DFT results

(010) CoRhAs surface (space group Pnma), 7.6-Å-thick slab by PBE → average nearest-neighbor distance 2.369 angstrom, z_max − z_min of the slab's atomic positions 5.905 angstrom, separation of the closest pair of atoms 2.306 angstrom
InGa3As4 (space group P3m1) by PBE+D4 → calculated band-gap energy 0.00 eV [measured: In0.25Ga0.75As (alloy, F-43m): band gap = 1.18 eV (film, strained on GaAs, optical measurement)]
Nb6AsP5 (space group C2) by SevenNet-0+D3(BJ) (machine-learned potential) → formation energy from the elements -0.96 eV per atom
AlInS3 (space group R-3), I atom occupying a S lattice site, substituted fraction x = 1/18 by PBE → unit-cell edge length a 6.392 angstrom
NiZrHfP (space group P21/m) by PBEsol (remark: doubtful: it includes the strain energy of another functional's geometry) → formation energy from the elements -1.07 eV per atom
AlScO3 (space group R-3) by PBE → softest optical mode frequency at q = 0 (negative if unstable) 223.6 cm⁻¹, ⟨ε∞⟩ 4.153, long-wavelength index of refraction (isotropic average) 2.038, birefringence n∥ − n⊥ relative to the optic axis -0.057
(010) CoReP surface (space group Pnma), 3.8-Å-thick slab by PBEsol → electronic density of states near the Fermi level (within about 0.2 eV) 1.233 states/eV per atom
ordered Sn0.5Si0.5O2 (space group Pnc2) by MACE-MPA-0 (machine-learned potential) → formation energy from the elements -2.17 eV per atom
GaTe, isolated sheet by PBE+D3(BJ) → ionization potential 5.31 eV
Li18Si5Ge3 (space group P3m1) by PBE → formation energy from the elements -0.28 eV per atom
BaTiO3 (space group Amm2), neutral Ti vacancy, under -2.4% of biaxial strain in the (001) plane, 30-atom cell by PBEsol (remark: doubtful) → net magnetic moment of the simulation cell (spin only) 3.959 μ_B, maximum local spin moment 0.392 μ_B
(110) BC2N surface (space group P2221), 10.2-Å-thick slab by HSE06@PBE → ionization potential 5.99 eV